First-principles data

Calculations on a (101)-oriented La$_{2}$Y$_{4}$Sn$_{3}$O$_{2}$ surface (I4/mmm) (13.7-Å-thick slab) with MS1 yield a mean density of states in a window of roughly ±0.2 eV centred on E$_{F}$ of 0.604 states/eV per atom.